DFT results

- monoclinic TiZrSSe3 (#6): HSE06+D3(BJ) theoretical bandgap energy 0.6 eV
- tetragonal SrCaMg4In2O2 (#123), 1:1 superlattice: PBEsol+D3(BJ) theoretical bandgap energy 0.0 eV
- cubic AsTe (#225): HSE06 theoretical bandgap energy 0.0 eV
- monoclinic Pb3SnSe4 (#12): HSE06 theoretical bandgap energy 0.5 eV